DFT results

With r2SCAN on HSE06 geometries, we obtain for a complex of a Zr-for-Hf substitution and interstitial Cu (Zr_Hf–Cu_i) in m-hafnium(IV) oxide (charge 0, spin 1/2, about C1 symmetry, nucleus: O with 3 Hf at 2.10 to 2.29 Å, 1 Cu at 2.19 Å and 1 Zr at 2.24 Å, 2.24 Å from the atom with the most spin) (remark: this charge is never the stable one; in a test radical the isotropic part was over 25% off the all-electron value) an isotropic ¹⁷O hyperfine coupling a of -48.4 MHz and an axial ¹⁷O hyperfine coupling b (A∥ = a + 2b) of -10.2 MHz.